Simulation summary

| crystal | system | functional | remark | result |
|---|---|---|---|---|
| gaseous Y(OMe)3 | name: trimethoxoyttrium | r²SCAN-D4//ωB97X-D3(BJ) | not checked against measurements; this method's vertical and adiabatic electronic energies are in an impossible order, so at least one is poor | vertical ionization energy 8.25 eV; adiabatic ionization potential 8.32 eV |
| gaseous SbH2(NHtBu) | name: (tert-butylamido)dihydridoantimony | PBE0-D3(BJ)//ωB97X-D3(BJ) | not checked against measurements | vertical ionization energy 8.32 eV |
| gaseous InCl2(NC4H8) | name: dichloro(pyrrolidino)indium | CCSD(T)//ωB97X-D3(BJ) | not checked against measurements | vertical ionization energy 8.60 eV; vertical electron affinity (VEA) 0.48 eV; adiabatic electron affinity EA_ad 1.82 eV; vertical detachment energy (VDE) of the anion 2.60 eV |
| gaseous PtCpMe3 | name: (cyclopentadienyl)trimethylplatinum | r²SCAN-D4//ωB97X-D3(BJ) | not checked against measurements | vertical ionization energy 7.73 eV; adiabatic ionization potential 7.45 eV; adiabatic EA (anion rearranges during geometry optimization) 0.42 eV; VDE of the rearranged anion 2.52 eV |
| gaseous Zr(NHtBu)(OMe)3 | name: (tert-butylamido)trimethoxozirconium | PBE0-D3(BJ)//ωB97X-D3(BJ) | not checked against measurements | vertical ionization energy 7.79 eV; adiabatic ionization potential 7.23 eV |
| gaseous Hf(OMe)3(OSiMe3) | name: trimethoxo(trimethylsiloxo)hafnium | PBE0-D3(BJ)//ωB97X-D3(BJ) | not checked against measurements | vertical ionization energy 8.99 eV; adiabatic ionization potential 8.67 eV |
| gaseous CrO2(OiPr)2 | name: diisopropoxodioxochromium | ωB97M-V//ωB97X-D3(BJ) | not checked against measurements; the double hybrid and the other functionals disagree | vertical ionization energy 10.17 eV; vertical electron affinity (VEA) 2.02 eV; adiabatic electron affinity EA_ad 2.84 eV; vertical detachment energy (VDE) of the anion 3.68 eV |
| gaseous W(CO)5(NMe3) | name: pentacarbonyl(trimethylamine)tungsten | B2GP-PLYP-D3(BJ)//ωB97X-D3(BJ) | not checked against measurements | vertical ionization energy 7.64 eV; adiabatic ionization potential 7.52 eV; vertical electron affinity (VEA) 0.21 eV; adiabatic electron affinity EA_ad 0.63 eV; vertical detachment energy (VDE) of the anion 1.02 eV |
| gaseous Sc(OEt)3 | name: triethoxoscandium | PBE0-D3(BJ)//ωB97X-D3(BJ) | not checked against measurements | vertical ionization energy 8.69 eV; adiabatic ionization potential 8.49 eV; vertical electron affinity (VEA) 0.20 eV; adiabatic electron affinity EA_ad 0.33 eV; vertical detachment energy (VDE) of the anion 0.68 eV |
| gaseous SnMe3(NiPr2) | name: (diisopropylamido)trimethyltin | ωB97M-V//ωB97X-D3(BJ) | not checked against measurements | vertical ionization energy 7.21 eV; adiabatic ionization potential 6.77 eV |
| gaseous Sn(OEt)4 | name: tetraethoxotin | r²SCAN-D4//ωB97X-D3(BJ) | not checked against measurements | vertical ionization energy 8.62 eV; IE_ad (rearranged cation structure) 8.13 eV; adiabatic electron affinity EA_ad 1.31 eV; vertical detachment energy (VDE) of the anion 2.52 eV |
| gaseous Zr(vinyl)4 | name: tetravinylzirconium | CCSD(T)//ωB97X-D3(BJ) | not checked against measurements | vertical ionization energy 9.01 eV; IE_ad (rearranged cation structure) 5.34 eV; adiabatic electron affinity EA_ad 0.56 eV; vertical detachment energy (VDE) of the anion 0.90 eV |
| gaseous As(NH2)(NHtBu)2 | name: aminobis(tert-butylamino)arsine | PBE0-D3(BJ)//ωB97X-D3(BJ) | not checked against measurements | vertical ionization energy 7.31 eV; adiabatic ionization potential 7.10 eV |
| gaseous Hf(NMe2)(OH)3 | name: (dimethylamido)trihydroxohafnium | CCSD(T)//ωB97X-D3(BJ) | not checked against measurements | vertical ionization energy 8.11 eV; adiabatic ionization potential 7.51 eV |
| gaseous ScEt3 | name: triethylscandium | ωB97M-V//ωB97X-D3(BJ) | not checked against measurements | vertical ionization energy 7.94 eV; adiabatic ionization potential 7.16 eV; adiabatic EA (anion rearranges during geometry optimization) 0.27 eV; VDE of the rearranged anion 0.65 eV |
| gaseous NiMe2(tmeda) | name: dimethyl(tetramethylethylenediamine)nickel | r²SCAN-D4//ωB97X-D3(BJ) | not checked against measurements | vertical ionization energy 5.79 eV; adiabatic ionization potential 5.63 eV; adiabatic electron affinity (optimised anion fragmented but still loosely held together) -0.30 eV; VDE of the anion (dissociated into weakly bound fragments) 1.77 eV |
| gaseous CoCl2(thf) | name: dichloro(tetrahydrofuran)cobalt | PBE0-D3(BJ)//ωB97X-D3(BJ) | not checked against measurements | vertical ionization energy 9.10 eV; adiabatic ionization potential 8.66 eV; vertical electron affinity (VEA) 1.14 eV; adiabatic electron affinity (optimised anion fragmented but still loosely held together) 1.74 eV; VDE of the anion (dissociated into weakly bound fragments) 2.82 eV |
| gaseous Ti(vinyl)(NMe2)3 | name: tris(dimethylamido)(vinyl)titanium | r²SCAN-D4//ωB97X-D3(BJ) | not checked against measurements | vertical ionization energy 7.22 eV; IE_ad (rearranged cation structure) 6.77 eV; adiabatic electron affinity EA_ad 0.32 eV; vertical detachment energy (VDE) of the anion 0.77 eV |
| gaseous ScH(NMe2)2 | name: bis(dimethylamido)hydridoscandium | B2GP-PLYP-D3(BJ)//ωB97X-D3(BJ) | not checked against measurements | vertical ionization energy 8.00 eV; adiabatic ionization potential 7.45 eV; adiabatic electron affinity EA_ad 0.28 eV; vertical detachment energy (VDE) of the anion 0.52 eV |
| gaseous TiCp(NH2)2 | name: diamido(cyclopentadienyl)titanium | CCSD(T)//ωB97X-D3(BJ) | not checked against measurements | vertical ionization energy 6.20 eV; adiabatic ionization potential 6.14 eV; adiabatic electron affinity EA_ad -0.09 eV; vertical detachment energy (VDE) of the anion 0.25 eV |
| gaseous Mg(SiMe3)2 | name: bis(trimethylsilyl)magnesium | B2GP-PLYP-D3(BJ)//ωB97X-D3(BJ) | not checked against measurements | vertical ionization energy 7.09 eV; adiabatic ionization potential 6.54 eV; adiabatic electron affinity EA_ad 0.46 eV; vertical detachment energy (VDE) of the anion 1.08 eV |
| gaseous ZrCl3(NiPr2) | name: trichloro(diisopropylamido)zirconium | PBE0-D3(BJ)//ωB97X-D3(BJ) | not checked against measurements | vertical ionization energy 8.62 eV; adiabatic ionization potential 8.09 eV; vertical electron affinity (VEA) 0.44 eV; adiabatic electron affinity EA_ad 1.00 eV; vertical detachment energy (VDE) of the anion 1.57 eV |
| gaseous SnEt2Cl | name: chlorodiethyltin | CCSD(T)//ωB97X-D3(BJ) | not checked against measurements | vertical ionization energy 7.66 eV; adiabatic ionization potential 6.77 eV; vertical electron affinity (VEA) 1.70 eV; adiabatic electron affinity EA_ad 2.35 eV; vertical detachment energy (VDE) of the anion 2.75 eV |
| gaseous WCl4Br | name: bromotetrachlorotungsten | CCSD(T)//ωB97X-D3(BJ) | not checked against measurements | vertical ionization energy 8.58 eV; adiabatic ionization potential 8.53 eV; vertical electron affinity (VEA) 3.17 eV; adiabatic electron affinity EA_ad 3.50 eV; vertical detachment energy (VDE) of the anion 3.64 eV |